DFT results

amorphous Ga-Zn-O with Ga:Zn = 1:1, O atom (neighbours Ga at 1.84 Å (which has 4 O), Ga at 1.85 Å (4 O), Ga at 2.01 Å (5 O)), defect-free, quenched sample 2, 1 eV broadening, energy scale calibrated to ZnO's measured peak by LAK with a full core hole on r2SCAN geometries (remark: not checked against measurements; a learned potential made the glass) → peak cross-section of the O K-edge absorption (the only peak) 1.38 Mb
reaction TiCl4* → TiCl3* + Cl* on Al-terminated γ-TiAl(110) precovered with 3.7 CH3CH(CH2)CH3 per nm², 1.37 nm² cell by harmonic transition-state theory on RPBE//rev-vdW-DF2 (remark: the layer rearranges into a higher form than its reference, and a lower one may exist; the barrier may be too high, as the path starts above the reactants' lowest state; the surface itself rearranges; may include a further rebuilding of the surface; may be too fast, as any rise to the separated fragments isn't counted; the reactant is unbound in this method, so this means little) → log10 of the forward rate constant in s⁻¹ (200 °C) 12.5, log10 of the forward rate constant in s⁻¹ (300 °C) 12.7, log10 of the forward rate constant in s⁻¹ (400 °C) 12.9
diamond cubic Si (Fd-3m), Pt_Si–Liᵢ, charge -1, spin 1, about Cs symmetry, nucleus: Si with 4 Si at 2.35 to 2.37 Å, 3.7 Å from the atom with the most spin, mean of 2 alike by hybrid DFT (HSE06) (remark: the ground state is unsure; sensitive to the k-mesh) → net spin on the atom (in its Voronoi cell) 0.042 electrons, net s spin on the atom (in its PAW sphere) 0.004 electrons, net p spin on the atom (in its PAW sphere) 0.010 electrons, net d spin on the atom (in its PAW sphere) 0.003 electrons
near-interface trivalent silicon (two Si back bonds, one O back bond), SiO₂ on Si(001), 1.2 Å into the Si from interface 1, total charge 0, reaction: Si-H + HCl → Si-Cl + H2 by RPBE (remark: one path at one site in one model; not checked against measurements) → energy of the transition state relative to the neutral passivated site alone and HCl in the gas 2.09 eV, energy of the final state relative to the neutral passivated site alone and HCl in the gas -0.23 eV, reaction energy from separated reactants to separated products -0.32 eV
aqueous cleavage of the Si-H bond of Si-H at a corner of a ten-atom cage cut from silicon and capped with H, as on a (111) face (a cluster model of silicon) by water (helped by H3PO4), 3 further explicit waters, etchant at 1 mol/L, associative path by ωB97M-V/SMD//B3LYP-D4 (remark: this method missed its lab check) → Gibbs energy barrier at 25 °C (largest rise from the reactants or any minimum reached first) 161.7 kJ/mol, log10 of the Eyring rate per bond in s⁻¹ (25 °C, 1 mol/L of etchant) -15.5, log10 of the second-order Eyring rate constant per bond in L mol⁻¹ s⁻¹ (25 °C, dilute limit) -15.5
perovskite (SrZrO₃)_8 cell with La occupying 1 and Li occupying 1 of the Sr positions, lowest arrangement found, stress-free, space group Pm, pseudocubic axes a ≤ b ≤ c by DFT (PBEsol) (remark: not checked against measurements; includes local shifts around the defects) → mean polar displacement of Zr along a 0.031 Å, mean polar displacement of Zr along b 0.000 Å, mean polar displacement of Zr along c 0.055 Å
amorphous InGaZnO₄ with a surface OH density of 6.9 nm⁻², band of the In-O stretch of OH bonded to Ga and In (mixed with the skeletal bend at OH bonded to Ga and In; skeletal bend at Mo bonded to Cl and four O; one mode per cell) at the reacting site before the step O-MoO2Cl* + H2O → O-MoO2(OH)* + HCl (earlier: MoO2Cl2 binds at O-H and loses Cl as HCl), 1.2 nm² cell by r2SCAN+rVV10 (remark: one small patch, and a learned potential made the glass) → mean length of the stretching bonds 2.171 Å, Cartesian force constant between the bond's two atoms (along the bond) 5.3 eV/Å²
α-cristobalite SiO2(101) with 4.9 single silanols per nm², reaction O-Si(NCO)3* + NH3 → O-Si(NCO)2(NH2)* + HNCO (co-reactant's ligand exchange; following O-H* + Si(NCO)4 → O-Si(NCO)3* + HNCO; the grafted Si is bonded to one O of the surface), 1.63 nm² cell by transition-state theory on rev-vdW-DF2//r2SCAN+rVV10 (remark: r2SCAN+rVV10 missed its lab check on barriers; other bonds change too; the reference surface relaxed to a lower form) → log10 of the rate constant of crossing the barrier in s⁻¹ (from the adsorbed state, 300 °C) 4.7, log10 of the rate constant of crossing the barrier in s⁻¹ (from the adsorbed state, 400 °C) 6.0
terbium-doped tetragonal ZrO₂ (space group P42/nmc) with Tb on 18.8% of its cation sites and compensating vacancies on 4.69% of its O sites, stress-free, one quasi-random Zr26Tb6O61 cell by hybrid DFT (HSE06) (remark: not checked against measurements; the tetragonal cell is distorted, and is tetragonal only on average; nearer to cubic than to tetragonal) → mean optical permittivity 4.54
As1 In1 (F-43m), under a constant hydrostatic pressure of 8 GPa, in shear on (111) along [11-2], other stresses relaxed, stress and strain counted from the hydrostatic state by DFT (PBEsol) → true shear stress (at 1.4% shear strain) 0.25 GPa, true shear stress (at 3.5% shear strain) 0.59 GPa, true shear stress (at 7% shear strain) 1.08 GPa, true shear stress (at 10.5% shear strain) 1.44 GPa, true shear stress (at 14% shear strain) 1.69 GPa, true shear stress (at 17.5% shear strain) 1.85 GPa
HfO₂(001) (monoclinic, clean surface), O atom (bonded to 2 H, and to 2 Hf of the surface; donating an H bond to O) of intact adsorbed H2O, coverage 0.95 per nm² by r2SCAN ΔSCF on r2SCAN+rVV10 geometries (remark: not checked against measurements; the surface is metastable, as it has a lower form; at best metastable, as a reacted form is lower) → core-level O 1s binding-energy shift (relative to O bonded to 2 H in gaseous H2O) 0.03 eV, initial-state part of the O 1s shift (relative to O bonded to 2 H in gaseous H2O) 2.69 eV, final-state (screening) part of the O 1s shift (relative to O bonded to 2 H in gaseous H2O) -2.66 eV
surface-bound CH₃CH(CH₃)N on aluminum-terminated NiAl(100) by rev-vdW-DF2 → net Bader charge on the adsorbate -1.50 e, work function change on adsorption (one adsorbate per 1.0 nm²) -0.15 eV, highest harmonic wavenumber of the adsorbate 3007 cm-1
trigonal YOF, Pt_Y defect by hybrid DFT (HSE06) (remark: spin-orbit coupling matters here, and is left out; less sure for a partly filled d or f shell; the host's gap may be too narrow) → transition level above valence band (-1/-3) 4.63 eV, transition level below conduction band (-1/-3) 2.01 eV
substitutional P on the C site near the SiO₂/4H-SiC(11-20) interface, 2.1 Å into the 4H-SiC from interface 1 by TASK (remark: one site in one model; shallow levels aren't counted) → stable charge with the Fermi level at the VBM of 4H-SiC 1 e, stable charge with the Fermi level at the CBM of 4H-SiC -1 e
corundum (Al₂O₃), Ruᵢ defect, charge +1, spin 1/2, about Ci symmetry, nucleus: Al with 6 O at 1.84 to 1.97 Å, 3.67 Å from the atom with the most spin, mean of 2 alike by r2SCAN on HSE06 geometries → net spin on the atom (in its Voronoi cell) 0.001 electrons
polar orthorhombic (Pca2_1) ZrO₂, Sc on 6.25% of cation sites, compensating O vacancies on 1.56% of O sites, uncompensated O vacancies on 3.12% of O sites, stress-free, one quasi-random Zr30Sc2O61 cell, lowest unconstrained path found for polarization reversal in 32 formula units by HSE06 on r2SCAN+rVV10 geometries (remark: not checked against measurements; may be too high; the saddle is unconfirmed; its saddle is one of uniform reversal; a path that begins at a vacancy wasn't tried) → switching barrier 29.1 meV per formula unit